Computed values

| Formula | Space group | Case | Theory | Remark | Electron affinity χ [eV] |
|---|---|---|---|---|---|
| TlBe₂(BO₃)F₂(101̄4) surface | R32 | O termination above Be, from the bulk band edges | r2SCAN | - | 2.81 |
| BaPr₂MnS₅(101) surface | I4/mcm | Pr termination above S, from the bulk band edges | HSE06 | 4f levels left out | 2.58 |
| B3 magnesium telluride(100) surface | - | a half layer of Mg termination above Te, from the bulk band edges | HSE06 | - | 4.12 |
| RuSbTe(100) surface | P2₁ | SbTe termination above 2 Ru, from the bulk band edges | r2SCAN | - | 4.00 |
| Ba₂LaBiO₆(111̄) surface | C2/m | O termination above 2 Ba, from the bulk band edges | r2SCAN | - | 1.71 |
| strontium zirconium oxide(001) surface | Pnma | 2 O termination above O, from the bulk band edges | HSE06 | - | 1.66 |
| BaSr2V2O8 | R-3m | (10-11) surface, ending in half a plane of Ba over Sr, from the bulk band edges | HSE06 | - | 0.35 |
| C₂₀H₃₂CdN₄O₆S₂(110) surface | P1̄ | OH₂ termination above OH₂ and CH, from the bulk band edges | HSE06 | - | 2.63 |
| AgHg₂GaS₄(110) surface | I4̄2m | a half layer of Hg termination above S, from the bulk band edges | r2SCAN | - | 5.50 |
| behierite (tantalum orthoborate) | - | (110) surface plane, 2 O termination above TaB, from the bulk band edges | HSE06 | - | 4.18 |
| CsFe₃(SeO₃)₂F₆(101̄2) surface | P3̄m1 | F termination above O, from the bulk band edges | HSE06 | - | 4.89 |
| Ba₃Sb₂O(100) surface | Pbam | O termination above Ba, from the bulk band edges | HSE06 | - | 1.05 |
| normal spinel Mg2TiO4 | Fd-3m | (111) surface, ending in half a plane of Mg over 4 O, from the bulk band edges | HSE06 | - | -0.39 |
| BiAsS3 | Pnma | (101) surface, ending in S over AsS and S, from the bulk band edges | r2SCAN+rVV10 | - | 5.07 |
| chalcopyrite-type silver iron disulfide(101) surface | - | Ag termination above S, from the bulk band edges | HSE06 | - | 4.53 |
| MgCd₂Te₃(331̄) surface | Cc | MgCd₂Te₃ termination above MgCd₂Te₃, from the bulk band edges | r2SCAN+rVV10 | - | 3.97 |